Relaxed structures from a DFT study of interstitial H near the interface of pseudomorphic Ge on Si(001)

They can include metastable forms and reference structures, such as a clean host or a free molecule. Learned potentials proposed many of the starting structures, and made any amorphous part.

A periodic cell (Ge120HSi120, charge +1), relaxed in HSE06:
241
Lattice="12.174 0 0 0 12.174 0 0 0 33.8162" pbc="T T T"
Ge 7.916 0.602 0.69
Ge 11.566 1.822 0.69
Ge 3.045 3.037 0.69
Ge 6.697 4.256 0.691
Ge 10.349 5.474 0.691
Ge 1.826 6.685 0.685
Ge 5.481 7.907 0.688
Ge 9.133 9.124 0.689
Ge 0.615 10.339 0.686
Ge 4.262 11.558 0.69
Ge 1.214 8.508 2.148
Ge 0.009 12.167 2.146
Ge 3.652 1.21 2.153
Ge 7.309 2.429 2.153
Ge 10.958 3.648 2.154
Ge 2.434 4.862 2.153
Ge 6.09 6.082 2.154
Ge 9.741 7.299 2.156
Ge 4.871 9.73 2.152
Ge 8.526 10.949 2.153
Ge 1.827 0.603 3.614
Ge 5.482 1.815 3.607
Ge 9.133 3.039 3.613
Ge 0.609 4.256 3.614
Ge 4.261 5.475 3.609
Ge 7.914 6.691 3.614
Ge 11.567 7.906 3.616
Ge 3.042 9.108 3.601
Ge 6.699 10.336 3.609
Ge 10.362 11.549 3.601
Ge 9.767 1.205 5.053
Ge 1.215 2.43 5.077
Ge 4.872 3.644 5.062
Ge 8.528 4.867 5.076
Ge 0 6.08 5.078
Ge 3.652 7.294 5.078
Ge 7.307 8.515 5.078
Ge 10.959 9.732 5.078
Ge 2.42 10.93 5.053
Ge 6.091 12.164 5.067
Ge 7.948 0.572 6.5
Ge 11.567 1.823 6.544
Ge 3.049 3.051 6.526
Ge 6.689 4.261 6.525
Ge 10.349 5.474 6.542
Ge 1.825 6.692 6.54
Ge 5.48 7.901 6.536
Ge 9.134 9.119 6.538
Ge 0.609 10.342 6.542
Ge 4.256 11.516 6.5
Ge 3.591 1.166 7.936
Ge 7.384 2.428 7.936
Ge 10.954 3.65 8.006
Ge 2.417 4.859 8.005
Ge 6.107 6.083 8.005
Ge 9.746 7.3 8.006
Ge 1.215 8.517 8.007
Ge 4.87 9.723 8.004
Ge 8.534 10.944 8.004
Ge 0 12.171 8.005
Ge 5.588 1.496 9.226
Ge 4.235 5.552 9.437
Ge 1.818 0.609 9.481
Ge 9.14 3.033 9.483
Ge 0.596 4.27 9.476
Ge 7.925 6.69 9.471
Ge 11.565 7.915 9.473
Ge 3.033 9.151 9.466
Ge 6.711 10.305 9.46
Ge 10.353 11.557 9.471
H 5.174 2.74 10.205
Ge 9.751 1.208 10.936
Ge 1.208 2.445 10.929
Ge 8.53 4.869 10.931
Ge 12.168 6.095 10.942
Ge 7.314 8.501 10.946
Ge 10.957 9.737 10.94
Ge 2.423 10.962 10.941
Ge 3.636 7.346 10.952
Ge 6.112 12.1 10.976
Ge 4.759 3.982 11.185
Ge 7.931 0.619 12.408
Ge 11.567 1.828 12.406
Ge 10.347 5.481 12.407
Ge 1.813 6.708 12.409
Ge 5.478 7.928 12.408
Ge 9.133 9.135 12.406
Ge 0.601 10.352 12.407
Ge 4.24 11.569 12.408
Ge 2.964 3.049 12.476
Ge 6.756 4.312 12.476
Ge 12.172 0.003 13.87
Ge 3.659 1.216 13.887
Ge 7.299 2.427 13.886
Ge 10.954 3.655 13.868
Ge 2.4 4.906 13.911
Ge 6.092 6.136 13.912
Ge 9.738 7.31 13.87
Ge 1.213 8.533 13.874
Ge 4.867 9.751 13.876
Ge 8.522 10.96 13.872
Ge 1.82 0.611 15.334
Ge 5.475 1.833 15.348
Ge 9.132 3.048 15.333
Ge 4.256 5.488 15.343
Ge 11.562 7.92 15.333
Ge 3.041 9.137 15.333
Ge 6.695 10.358 15.333
Ge 10.347 11.572 15.333
Ge 0.581 4.272 15.357
Ge 7.927 6.722 15.357
Ge 6.087 0.003 16.804
Ge 9.738 1.222 16.799
Ge 1.215 2.439 16.8
Ge 4.866 3.662 16.806
Ge 8.52 4.875 16.8
Ge 12.16 6.103 16.812
Ge 3.648 7.316 16.804
Ge 7.305 8.543 16.812
Ge 10.954 9.746 16.798
Ge 2.433 10.961 16.8
Si 7.913 0.616 18.205
Si 11.563 1.83 18.204
Si 3.039 3.049 18.205
Si 6.695 4.268 18.205
Si 10.339 5.485 18.211
Si 1.822 6.703 18.206
Si 5.476 7.921 18.206
Si 9.132 9.144 18.21
Si 0.606 10.353 18.202
Si 4.258 11.57 18.204
Si 12.172 0.004 19.555
Si 3.651 1.222 19.555
Si 7.303 2.441 19.555
Si 10.955 3.657 19.556
Si 2.432 4.875 19.555
Si 6.085 6.094 19.555
Si 9.733 7.313 19.559
Si 1.214 8.528 19.556
Si 4.867 9.745 19.557
Si 8.522 10.966 19.56
Si 1.825 0.612 20.911
Si 5.477 1.83 20.911
Si 9.129 3.047 20.912
Si 0.607 4.265 20.912
Si 4.259 5.482 20.91
Si 7.909 6.702 20.914
Si 11.563 7.917 20.912
Si 3.041 9.135 20.912
Si 6.694 10.353 20.912
Si 10.348 11.571 20.914
Si 6.086 0.004 22.267
Si 9.738 1.222 22.268
Si 1.216 2.438 22.266
Si 4.868 3.656 22.266
Si 8.52 4.873 22.267
Si 12.172 6.091 22.267
Si 3.65 7.308 22.266
Si 7.301 8.527 22.269
Si 10.955 9.743 22.268
Si 2.433 10.961 22.267
Si 7.912 0.611 23.622
Si 11.565 1.829 23.622
Si 3.043 3.046 23.621
Si 6.695 4.263 23.621
Si 10.347 5.481 23.622
Si 1.825 6.698 23.621
Si 5.476 7.916 23.622
Si 9.129 9.133 23.622
Si 0.608 10.35 23.622
Si 4.26 11.568 23.622
Si -0.001 0.002 24.977
Si 3.651 1.219 24.977
Si 7.304 2.437 24.977
Si 10.956 3.654 24.977
Si 2.434 4.871 24.977
Si 6.086 6.089 24.977
Si 9.738 7.306 24.977
Si 1.217 8.523 24.977
Si 4.868 9.741 24.977
Si 8.521 10.959 24.977
Si 1.826 0.609 26.332
Si 5.478 1.826 26.332
Si 9.13 3.044 26.331
Si 0.609 4.261 26.332
Si 4.261 5.478 26.331
Si 7.913 6.696 26.331
Si 11.565 7.913 26.332
Si 3.043 9.131 26.332
Si 6.695 10.348 26.332
Si 10.347 11.565 26.332
Si 6.087 0 27.687
Si 9.739 1.217 27.687
Si 1.217 2.434 27.687
Si 4.869 3.652 27.687
Si 8.521 4.869 27.687
Si 0 6.087 27.687
Si 3.652 7.304 27.687
Si 7.305 8.521 27.686
Si 10.956 9.739 27.687
Si 2.435 10.956 27.687
Si 7.913 0.607 29.042
Si 11.565 1.824 29.041
Si 3.044 3.041 29.042
Si 6.696 4.259 29.042
Si 10.348 5.476 29.041
Si 1.827 6.694 29.041
Si 5.479 7.911 29.041
Si 9.131 9.129 29.042
Si 0.609 10.346 29.042
Si 4.261 11.563 29.042
Si 3.653 1.215 30.398
Si 7.305 2.433 30.398
Si 10.956 3.649 30.396
Si 2.435 4.867 30.397
Si 6.088 6.084 30.397
Si 9.74 7.302 30.396
Si 1.218 8.519 30.396
Si 4.871 9.736 30.396
Si 8.522 10.954 30.397
Si 0 12.172 30.397
Si 1.827 0.605 31.753
Si 5.479 1.822 31.754
Si 9.131 3.04 31.753
Si 0.609 4.256 31.751
Si 4.262 5.474 31.752
Si 7.914 6.691 31.752
Si 11.566 7.909 31.752
Si 3.046 9.125 31.751
Si 6.697 10.344 31.753
Si 10.349 11.562 31.753
Si 9.74 1.214 33.103
Si 1.218 2.431 33.104
Si 4.87 3.648 33.104
Si 8.523 4.866 33.105
Si -0.001 6.081 33.101
Si 3.653 7.299 33.103
Si 7.306 8.517 33.103
Si 10.959 9.735 33.103
Si 2.438 10.951 33.101
Si 6.088 12.17 33.105

A periodic cell (Ge120HSi120, charge -1), relaxed in HSE06:
241
Lattice="12.174 0 0 0 12.174 0 0 0 33.8162" pbc="T T T"
Ge 7.909 0.609 0.705
Ge 11.562 1.826 0.701
Ge 3.038 3.038 0.699
Ge 6.692 4.258 0.701
Ge 10.341 5.478 0.698
Ge 1.824 6.693 0.694
Ge 5.474 7.913 0.7
Ge 9.128 9.136 0.698
Ge 0.604 10.349 0.701
Ge 4.257 11.565 0.703
Ge 12.167 0.001 2.169
Ge 3.648 1.216 2.171
Ge 7.3 2.435 2.172
Ge 10.945 3.651 2.165
Ge 2.424 4.865 2.16
Ge 6.081 6.085 2.163
Ge 9.739 7.309 2.159
Ge 1.221 8.519 2.159
Ge 4.868 9.739 2.168
Ge 8.518 10.957 2.171
Ge 1.82 0.607 3.629
Ge 5.473 1.825 3.633
Ge 9.127 3.039 3.634
Ge 0.595 4.264 3.622
Ge 4.25 5.469 3.616
Ge 7.911 6.703 3.614
Ge 11.571 7.909 3.616
Ge 3.04 9.131 3.626
Ge 6.691 10.348 3.632
Ge 10.342 11.569 3.633
Ge 6.091 0.002 5.097
Ge 9.724 1.212 5.107
Ge 1.199 2.437 5.082
Ge 4.866 3.657 5.089
Ge 8.524 4.884 5.075
Ge 12.171 6.089 5.092
Ge 3.645 7.294 5.077
Ge 7.305 8.518 5.089
Ge 10.966 9.731 5.074
Ge 2.434 10.956 5.093
Ge 3.024 3.052 6.536
Ge 6.707 4.269 6.531
Ge 5.468 7.899 6.537
Ge 9.144 9.13 6.532
Ge 7.902 0.604 6.583
Ge 11.56 1.82 6.561
Ge 10.344 5.477 6.553
Ge 1.824 6.7 6.554
Ge 0.604 10.348 6.551
Ge 4.259 11.569 6.554
Ge 3.6 1.223 7.998
Ge 7.285 2.457 8.015
Ge 10.948 3.651 8.02
Ge 2.429 4.872 8.017
Ge 6.083 6.082 8.011
Ge 9.729 7.306 8.012
Ge 1.206 8.524 8.021
Ge 4.827 9.71 7.995
Ge 8.517 10.924 8.017
Ge 12.164 12.163 8.027
Ge 5.406 1.899 9.425
Ge 6.677 10.247 9.425
Ge 1.814 0.59 9.495
Ge 9.125 3.031 9.482
Ge 0.606 4.255 9.481
Ge 4.254 5.489 9.481
Ge 7.908 6.686 9.481
Ge 11.554 7.909 9.479
Ge 3.015 9.154 9.492
Ge 10.335 11.556 9.484
H 7.813 0.574 9.688
Ge 6.479 0.131 10.63
Ge 1.239 2.438 10.947
Ge 8.532 4.862 10.939
Ge 0 6.085 10.942
Ge 3.651 7.321 10.937
Ge 10.978 9.744 10.946
Ge 9.756 1.217 10.951
Ge 4.847 3.669 10.958
Ge 7.288 8.496 10.959
Ge 2.515 10.991 10.988
Ge 4.491 11.643 12.275
Ge 11.587 1.83 12.401
Ge 3.049 3.029 12.432
Ge 6.701 4.255 12.399
Ge 10.35 5.479 12.408
Ge 1.828 6.698 12.402
Ge 5.46 7.925 12.43
Ge 9.131 9.144 12.396
Ge 0.646 10.361 12.395
Ge 7.961 0.626 12.47
Ge 3.668 1.151 13.832
Ge 4.841 9.802 13.831
Ge 0.013 0.002 13.866
Ge 7.292 2.444 13.896
Ge 10.963 3.649 13.867
Ge 2.43 4.868 13.868
Ge 6.079 6.081 13.863
Ge 9.734 7.312 13.86
Ge 1.222 8.529 13.864
Ge 8.518 10.945 13.896
Ge 1.841 0.61 15.321
Ge 5.449 1.823 15.325
Ge 9.133 3.052 15.33
Ge 0.606 4.265 15.332
Ge 4.257 5.474 15.329
Ge 7.908 6.696 15.32
Ge 11.565 7.917 15.319
Ge 3.055 9.135 15.317
Ge 6.67 10.333 15.323
Ge 10.36 11.561 15.327
Ge 6.088 0 16.785
Ge 9.741 1.217 16.788
Ge 1.219 2.432 16.789
Ge 4.863 3.648 16.795
Ge 8.525 4.877 16.793
Ge -0.001 6.094 16.792
Ge 3.652 7.308 16.788
Ge 7.299 8.52 16.791
Ge 10.964 9.739 16.795
Ge 2.436 10.955 16.789
Si 7.913 0.608 18.191
Si 11.565 1.828 18.194
Si 3.038 3.044 18.2
Si 6.695 4.261 18.192
Si 10.349 5.485 18.199
Si 1.827 6.698 18.196
Si 5.476 7.91 18.198
Si 9.13 9.131 18.192
Si 0.615 10.348 18.198
Si 4.263 11.565 18.193
Si 0 0.001 19.547
Si 3.651 1.215 19.547
Si 7.304 2.434 19.545
Si 10.955 3.653 19.547
Si 2.43 4.871 19.55
Si 6.085 6.085 19.549
Si 9.739 7.309 19.55
Si 4.87 9.739 19.547
Si 8.521 10.957 19.545
Si 1.22 8.523 19.551
Si 1.825 0.609 20.906
Si 5.478 1.826 20.903
Si 9.128 3.045 20.904
Si 0.606 4.261 20.907
Si 4.258 5.477 20.906
Si 7.912 6.696 20.905
Si 11.566 7.915 20.907
Si 3.045 9.131 20.907
Si 6.696 10.348 20.904
Si 10.347 11.566 20.904
Si 6.086 0 22.261
Si 9.738 1.218 22.26
Si 1.216 2.434 22.262
Si 4.868 3.651 22.261
Si 8.52 4.87 22.262
Si 12.172 6.088 22.263
Si 3.652 7.304 22.263
Si 7.303 8.522 22.262
Si 10.956 9.741 22.263
Si 2.433 10.957 22.263
Si 7.912 0.609 23.617
Si 11.563 1.826 23.618
Si 3.042 3.043 23.619
Si 6.693 4.261 23.618
Si 10.345 5.479 23.619
Si 1.825 6.696 23.619
Si 5.477 7.913 23.619
Si 9.129 9.131 23.619
Si 0.607 10.348 23.619
Si 4.26 11.566 23.618
Si 12.172 0 24.976
Si 3.65 1.217 24.976
Si 7.302 2.435 24.974
Si 10.955 3.652 24.975
Si 2.433 4.87 24.975
Si 6.085 6.087 24.976
Si 9.737 7.305 24.976
Si 1.215 8.522 24.976
Si 4.868 9.74 24.975
Si 8.52 10.957 24.975
Si 1.824 0.609 26.332
Si 5.476 1.826 26.331
Si 9.128 3.043 26.331
Si 0.607 4.261 26.331
Si 4.259 5.479 26.332
Si 7.911 6.696 26.332
Si 11.563 7.913 26.332
Si 3.041 9.131 26.331
Si 6.694 10.348 26.331
Si 10.345 11.565 26.332
Si 6.084 0 27.688
Si 9.736 1.217 27.688
Si 1.215 2.435 27.688
Si 4.867 3.652 27.689
Si 8.52 4.869 27.689
Si 12.171 6.087 27.689
Si 3.649 7.305 27.689
Si 7.301 8.522 27.689
Si 10.953 9.739 27.689
Si 2.432 10.956 27.689
Si 7.91 0.609 29.045
Si 11.563 1.826 29.044
Si 3.041 3.043 29.045
Si 6.694 4.261 29.045
Si 10.345 5.478 29.045
Si 1.824 6.696 29.045
Si 5.475 7.914 29.045
Si 9.127 9.131 29.045
Si 0.605 10.347 29.045
Si 4.258 11.565 29.045
Si 12.171 0 30.401
Si 3.649 1.217 30.402
Si 7.301 2.434 30.402
Si 10.953 3.651 30.402
Si 2.432 4.869 30.402
Si 6.084 6.087 30.401
Si 9.735 7.304 30.402
Si 1.214 8.522 30.402
Si 4.866 9.74 30.402
Si 8.518 10.957 30.402
Si 1.823 0.607 31.758
Si 5.475 1.825 31.76
Si 9.127 3.042 31.759
Si 0.606 4.26 31.759
Si 4.259 5.477 31.759
Si 7.909 6.696 31.759
Si 11.561 7.913 31.759
Si 3.04 9.131 31.759
Si 6.692 10.348 31.76
Si 10.345 11.567 31.759
Si 6.084 0 33.114
Si 9.734 1.217 33.114
Si 1.213 2.433 33.111
Si 4.865 3.65 33.113
Si 8.516 4.869 33.11
Si 12.169 6.086 33.111
Si 3.651 7.304 33.109
Si 7.301 8.523 33.113
Si 10.954 9.741 33.11
Si 2.431 10.957 33.114

A periodic cell (Ge120HSi120, net moment 1 μB), relaxed in HSE06:
241
Lattice="12.174 0 0 0 12.174 0 0 0 33.8162" pbc="T T T"
Ge 7.917 0.599 0.693
Ge 11.568 1.819 0.689
Ge 3.046 3.034 0.691
Ge 6.699 4.253 0.692
Ge 10.351 5.471 0.691
Ge 1.827 6.679 0.683
Ge 5.482 7.903 0.689
Ge 9.135 9.12 0.691
Ge 0.62 10.333 0.683
Ge 4.264 11.555 0.692
Ge 1.214 8.499 2.146
Ge 0.016 12.161 2.141
Ge 3.654 1.207 2.155
Ge 7.31 2.426 2.156
Ge 10.96 3.646 2.155
Ge 2.437 4.859 2.155
Ge 6.09 6.079 2.156
Ge 9.743 7.296 2.159
Ge 4.873 9.726 2.154
Ge 8.526 10.945 2.155
Ge 1.829 0.599 3.613
Ge 5.483 1.811 3.61
Ge 9.137 3.035 3.613
Ge 0.612 4.252 3.615
Ge 4.263 5.469 3.613
Ge 7.916 6.688 3.614
Ge 11.57 7.9 3.62
Ge 3.041 9.098 3.597
Ge 6.7 10.332 3.614
Ge 10.371 11.542 3.594
Ge 9.776 1.196 5.043
Ge 2.421 10.92 5.045
Ge 1.219 2.427 5.077
Ge 4.874 3.639 5.068
Ge 8.528 4.863 5.075
Ge 0.005 6.074 5.083
Ge 3.654 7.288 5.081
Ge 7.306 8.509 5.083
Ge 10.961 9.727 5.078
Ge 6.092 12.16 5.073
Ge 7.96 0.568 6.493
Ge 11.57 1.819 6.542
Ge 3.05 3.044 6.532
Ge 6.695 4.255 6.529
Ge 10.35 5.47 6.542
Ge 1.831 6.685 6.548
Ge 5.481 7.891 6.545
Ge 9.136 9.117 6.541
Ge 0.612 10.339 6.54
Ge 4.251 11.506 6.497
Ge 3.6 1.152 7.928
Ge 7.392 2.414 7.924
Ge 10.954 3.646 8.007
Ge 2.429 4.853 8.014
Ge 6.101 6.068 8.013
Ge 9.747 7.295 8.007
Ge 1.218 8.516 8.008
Ge 4.871 9.721 8.005
Ge 8.531 10.943 8.005
Ge 0.006 12.169 8.006
Ge 5.593 1.499 9.195
Ge 1.825 0.615 9.478
Ge 9.136 3.03 9.481
Ge 0.597 4.27 9.475
Ge 4.239 5.54 9.46
Ge 7.925 6.684 9.47
Ge 11.567 7.914 9.474
Ge 3.033 9.154 9.469
Ge 6.71 10.306 9.463
Ge 10.354 11.557 9.469
H 5.174 2.739 10.206
Ge 9.75 1.208 10.937
Ge 1.212 2.447 10.931
Ge 8.523 4.863 10.933
Ge 12.168 6.094 10.943
Ge 3.638 7.346 10.949
Ge 7.314 8.498 10.944
Ge 10.955 9.737 10.938
Ge 2.423 10.968 10.942
Ge 6.109 12.111 10.953
Ge 4.755 3.978 11.219
Ge 7.919 0.624 12.399
Ge 11.568 1.831 12.405
Ge 10.342 5.482 12.406
Ge 1.816 6.709 12.407
Ge 5.476 7.931 12.408
Ge 9.13 9.136 12.405
Ge 0.6 10.356 12.405
Ge 4.246 11.583 12.4
Ge 2.955 3.063 12.488
Ge 6.749 4.325 12.485
Ge 12.172 0.007 13.87
Ge 3.653 1.222 13.884
Ge 7.299 2.434 13.88
Ge 10.953 3.658 13.87
Ge 2.388 4.91 13.917
Ge 6.096 6.145 13.913
Ge 9.736 7.312 13.871
Ge 1.212 8.534 13.871
Ge 4.867 9.76 13.867
Ge 8.517 10.966 13.865
Ge 1.819 0.615 15.336
Ge 5.474 1.838 15.342
Ge 9.129 3.051 15.333
Ge 4.256 5.492 15.337
Ge 11.561 7.924 15.332
Ge 3.042 9.142 15.327
Ge 6.694 10.363 15.33
Ge 10.343 11.577 15.328
Ge 0.573 4.282 15.366
Ge 7.925 6.731 15.364
Ge 6.084 0.009 16.801
Ge 9.736 1.226 16.799
Ge 1.211 2.443 16.801
Ge 4.864 3.667 16.803
Ge 8.518 4.879 16.801
Ge 12.152 6.11 16.819
Ge 3.648 7.318 16.8
Ge 7.304 8.553 16.816
Ge 10.951 9.752 16.795
Ge 2.432 10.963 16.799
Si 7.91 0.62 18.203
Si 11.561 1.833 18.204
Si 3.038 3.052 18.202
Si 6.692 4.272 18.204
Si 10.333 5.491 18.216
Si 1.821 6.707 18.204
Si 5.474 7.926 18.205
Si 9.132 9.152 18.212
Si 0.604 10.356 18.2
Si 4.257 11.573 18.203
Si 12.171 0.007 19.555
Si 3.649 1.225 19.553
Si 7.301 2.444 19.554
Si 10.953 3.66 19.556
Si 2.431 4.878 19.553
Si 6.083 6.097 19.553
Si 9.728 7.318 19.561
Si 1.213 8.531 19.555
Si 4.866 9.749 19.556
Si 8.521 10.973 19.561
Si 1.824 0.615 20.91
Si 5.476 1.833 20.909
Si 9.128 3.05 20.912
Si 0.607 4.267 20.911
Si 4.258 5.485 20.909
Si 7.905 6.705 20.915
Si 11.561 7.92 20.912
Si 3.04 9.138 20.912
Si 6.693 10.356 20.912
Si 10.348 11.575 20.916
Si 6.084 0.007 22.267
Si 9.738 1.226 22.269
Si 1.216 2.44 22.266
Si 4.867 3.659 22.265
Si 8.519 4.876 22.266
Si 12.171 6.093 22.266
Si 3.649 7.31 22.266
Si 7.299 8.53 22.27
Si 10.954 9.745 22.268
Si 2.432 10.963 22.267
Si 7.911 0.613 23.621
Si 11.565 1.831 23.622
Si 3.042 3.047 23.621
Si 6.694 4.265 23.621
Si 10.346 5.482 23.621
Si 1.824 6.7 23.621
Si 5.474 7.918 23.623
Si 9.128 9.134 23.622
Si 0.607 10.352 23.622
Si 4.259 11.57 23.622
Si 12.172 0.004 24.977
Si 3.651 1.221 24.977
Si 7.303 2.438 24.977
Si 10.955 3.656 24.978
Si 2.433 4.873 24.976
Si 6.085 6.09 24.976
Si 9.738 7.307 24.977
Si 1.216 8.525 24.977
Si 4.867 9.743 24.978
Si 8.52 10.96 24.977
Si 1.826 0.61 26.332
Si 5.478 1.827 26.332
Si 9.13 3.044 26.332
Si 0.609 4.262 26.332
Si 4.26 5.479 26.331
Si 7.913 6.696 26.331
Si 11.565 7.914 26.332
Si 3.042 9.132 26.333
Si 6.695 10.348 26.332
Si 10.347 11.566 26.332
Si 6.087 0 27.687
Si 9.739 1.216 27.686
Si 1.217 2.434 27.687
Si 4.869 3.652 27.687
Si 8.521 4.869 27.686
Si 0 6.087 27.687
Si 3.652 7.304 27.687
Si 7.305 8.521 27.686
Si 10.956 9.739 27.687
Si 2.434 10.957 27.688
Si 7.914 0.606 29.042
Si 11.566 1.822 29.04
Si 3.044 3.041 29.042
Si 6.696 4.258 29.042
Si 10.349 5.475 29.041
Si 1.827 6.693 29.042
Si 5.481 7.91 29.041
Si 9.131 9.127 29.041
Si 0.609 10.346 29.042
Si 4.262 11.563 29.042
Si 3.653 1.214 30.398
Si 7.305 2.431 30.398
Si 10.956 3.647 30.396
Si 2.436 4.866 30.397
Si 6.088 6.083 30.397
Si 9.74 7.301 30.397
Si 1.219 8.519 30.397
Si 4.873 9.735 30.396
Si 8.523 10.953 30.398
Si 0.001 12.171 30.398
Si 3.048 9.123 31.75
Si 1.828 0.603 31.754
Si 5.48 1.82 31.755
Si 9.132 3.038 31.754
Si 0.609 4.253 31.751
Si 4.263 5.472 31.753
Si 7.915 6.689 31.753
Si 11.567 7.907 31.752
Si 6.698 10.342 31.754
Si 10.35 11.56 31.754
Si 9.741 1.211 33.104
Si 1.219 2.428 33.103
Si 4.872 3.646 33.105
Si 8.524 4.863 33.105
Si -0.001 6.077 33.098
Si 3.654 7.296 33.103
Si 7.308 8.514 33.104
Si 10.96 9.732 33.103
Si 2.442 10.947 33.099
Si 6.09 12.167 33.106
